{"formula": "Sc5NiCu4", "sg": "P4/mmm", "xc": "r²SCAN", "width of hyperbolic range [eV]": 0.00, "mean interband ε2 from 800 to 2500 nm": 18}